Computed values

When rhombohedral CuPt2Sc4Zn [R-3m, #166] is calculated with r2SCAN, the CIELAB lightness is 65, the a* is 13, the CIELAB b* is 12 and the chroma (C*_ab) is 18. We ran r2SCAN on hexagonal Ag3SrZn [P6_3/mmc, #194] and found that its CIELAB lightness is 89, its a* is 1, its CIELAB b* is 5 and its chroma (C*_ab) is 5. We ran r2SCAN on tetragonal ordered Ti2Ga2.5Al0.5 [P4/m, #83] and found that its CIELAB lightness is 76, its a* is 1, its CIELAB b* is 1 and its chroma (C*_ab) is 2. When tetragonal Au2RhSc [P4/mmm, #123] is calculated with r2SCAN, the CIELAB lightness is 83, the a* is 1, the CIELAB b* is -1 and the chroma (C*_ab) is 2. When Ga2Al2Sn [P4/mbm] is calculated with r2SCAN, the CIELAB lightness is 97, the a* is 0.00, the CIELAB b* is 0.00 and the chroma (C*_ab) is 0.00. When orthorhombic Au2Si3Y2 [Cmcm, #63] is calculated with r2SCAN, the CIELAB lightness is 78, the a* is 0.00, the CIELAB b* is 4 and the chroma (C*_ab) is 4. When tetragonal Ge4Pd5Rh4 [I4/m, #87] is calculated with r2SCAN, the CIELAB lightness is 78, the a* is 0.00, the CIELAB b* is 3 and the chroma (C*_ab) is 3. When Ba2ZnIn7 [P-4m2] is calculated with r2SCAN, the CIELAB lightness is 82, the a* is 0.00, the CIELAB b* is -3 and the chroma (C*_ab) is 3. We ran r2SCAN on monoclinic Pt5Sc6Sn [P2/m, #10] and found that its CIELAB lightness is 70, its a* is 7, its CIELAB b* is 16 and its chroma (C*_ab) is 17. We ran r2SCAN on monoclinic BaGe2Pt2 [C2/c, #15] and found that its CIELAB lightness is 73, its a* is 1, its CIELAB b* is 4 and its chroma (C*_ab) is 4. We ran r2SCAN on rhombohedral AuPd2PtSc4 [R-3m, #166] and found that its CIELAB lightness is 71, its a* is 9, its CIELAB b* is 30 and its chroma (C*_ab) is 31. When trigonal BaGa2Pt2Y [P-3m1, #164] is calculated with r2SCAN, the CIELAB lightness is 81, the a* is 0.00, the CIELAB b* is 17 and the chroma (C*_ab) is 17. We ran r2SCAN on orthorhombic MoRu3V4 [Pmmm, #47] and found that its CIELAB lightness is 83, its a* is 1, its CIELAB b* is -1 and its chroma (C*_ab) is 2. When monoclinic La6Se5 [C2/m, #12] is calculated with r2SCAN+rVV10, the CIELAB lightness is 65, the a* is 6, the CIELAB b* is 13 and the chroma (C*_ab) is 15. We ran r2SCAN+rVV10 on YBi5 [Cmmm] and found that its CIELAB lightness is 88, its a* is 0.00, its CIELAB b* is 3 and its chroma (C*_ab) is 3. When Y3HgCd3Ga2 [P-62m] is calculated with r2SCAN, the CIELAB lightness is 79, the a* is -1, the CIELAB b* is -3 and the chroma (C*_ab) is 3. When monoclinic Ir2Pt5Rh5 [C2/m, #12] is calculated with r2SCAN, the CIELAB lightness is 91, the a* is 0.00, the CIELAB b* is 3 and the chroma (C*_ab) is 3. When VPdAu [I4mm] is calculated with r2SCAN, the CIELAB lightness is 78, the a* is 2, the CIELAB b* is -6 and the chroma (C*_ab) is 6. We ran r2SCAN on tetragonal MnNiPd2 [P4/mmm, #123] and found that its CIELAB lightness is 80, its a* is -3, its CIELAB b* is -3 and its chroma (C*_ab) is 4. When tetragonal Au4La [I4/mmm, #139] is calculated with r2SCAN, the CIELAB lightness is 82, the a* is 2, the CIELAB b* is 19 and the chroma (C*_ab) is 20. We ran r2SCAN on tetragonal KLiSn [I4/mmm, #139] and found that its CIELAB lightness is 58, its a* is -1, its CIELAB b* is -13 and its chroma (C*_ab) is 13. We ran r2SCAN on La8Ir3Au3N [R-3m] and found that its CIELAB lightness is 66, its a* is 12, its CIELAB b* is 0.00 and its chroma (C*_ab) is 12. When orthorhombic AlB2Y2 [Cmmm, #65] is calculated with r2SCAN, the CIELAB lightness is 73, the a* is -1, the CIELAB b* is -2 and the chroma (C*_ab) is 2. When LaCo2Si [P63/mmc] is calculated with r2SCAN, the CIELAB lightness is 78, the a* is 3, the CIELAB b* is 6 and the chroma (C*_ab) is 7.